Ra2PbTeO6 in Fm-3m
functional: HSE06
computed minimum direct energy gap: 4.153 eV
hole eff. mass (directional harmonic avg.): 0.568 mₑ